* Sr3Fe3N5 in P-1: r²SCAN (remark: not an altermagnet) transport spin polarization for the optimal current direction 0.00 %, largest altermagnetic splitting between spin-up and spin-down bands 0.00 eV, mean altermagnetic spin-splitting energy ⟨ΔE⟩ 0.000 eV
* MgRu in P63/mmc: r²SCAN (remark: the magnetic order is undecided) magnetization M 0.0 μB/atom
* ScNiZn3Bi4 in P1: r²SCAN+rVV10 magnetization M 0.0 μB/atom
* Sc5Ti10N18 in C2/m: r²SCAN mean atomic volume 11 Å³/atom
* Zr2RuO6 in Pca21: r²SCAN mean atomic volume 11 Å³/atom
* TiCrB3 in Cmcm, no spin: r²SCAN K0 283 GPa
* Cu2Fe2WS5 in P-1: r²SCAN+rVV10 density ρ 5.58 g/cm3, ΔE vs. competing phases 73 meV/atom, crystal binding energy relative to isolated atoms 4.72 eV/atom, density of states at the Fermi energy 0.13 per eV per atom
* Ca4TiO5 in C2/m: r²SCAN+U calculated band-gap energy 0.3 eV
* CuFeVO5 in Pnnm: r²SCAN shear modulus G 31 GPa, tensile modulus 79 GPa
* La2YRhO6 in Pmn21: r²SCAN magnetization M 0.0 μB/atom
* ordered W0.5Mo1.5N3 in P6322: r²SCAN density ρ 8.61 g/cm3, ΔE vs. competing phases -30 meV/atom, crystal binding energy relative to isolated atoms 5.92 eV/atom, density of states at the Fermi energy 0.02 per eV per atom
* Cr4Pd in I4/m, (1 2 0)-oriented surface: r²SCAN+rVV10 surface energy 2.4 J/m²